{"formula": "monoclinic TaMg₅O₆", "sg": "C2/m, #12", "xc": "rVV10+U+SOC", "remark": "doubtful: a missing or small moment may come from starting with too little spin, or none", "DOS near EF (about ±0.4 eV) [states/eV per atom]": 0.433}